Simulation summary

m-hafnium dioxide, vanadium at the Hf position, charge +2, spin 1/2, about C1 symmetry, nucleus: O with 3 Hf at 2.05 to 2.14 Å, 2.55 Å from the atom with the most spin by DD-PBE0 on HSE06 geometries (remark: a lower, rearranged state exists) → isotropic ¹⁷O hyperfine coupling a -16.8 MHz, axial ¹⁷O hyperfine coupling b (A∥ = a + 2b) -19.9 MHz, quadrupole coupling eQVzz/h of ¹⁷O -1.20 MHz, net spin on the atom (in its Voronoi cell) 0.118 electrons
monoclinic ZrO2 (space group P21/c), Ge on Zr's site next to Nb on Zr's site, charge 0, spin 1/2, about C1 symmetry, nucleus: O with 1 Ge at 1.84 Å and 2 Zr at 2.12 to 2.16 Å, 1.84 Å from the atom with the most spin by DD-PBE0 on HSE06 geometries (remark: this charge is never the stable one) → isotropic ¹⁷O hyperfine coupling a -66.5 MHz, axial ¹⁷O hyperfine coupling b (A∥ = a + 2b) -13.4 MHz, quadrupole coupling eQVzz/h of ¹⁷O -4.61 MHz, net spin on the atom (in its Voronoi cell) 0.082 electrons
alpha-aluminium oxide (space group R-3c), N_{O}–Zn_{Al} center, charge +1, spin 1/2, about C1 symmetry, nucleus: O with 1 N at 1.42 Å, 1 Zn at 1.97 Å and 2 Al at 1.99 to 2.16 Å, 1.42 Å from the atom with the most spin by DD-PBE0 on HSE06 geometries (remark: this charge is never the stable one) → isotropic ¹⁷O hyperfine coupling a -15.9 MHz, axial ¹⁷O hyperfine coupling b (A∥ = a + 2b) -22.9 MHz, quadrupole coupling eQVzz/h of ¹⁷O -12.7 MHz, net spin on the atom (in its Voronoi cell) 0.109 electrons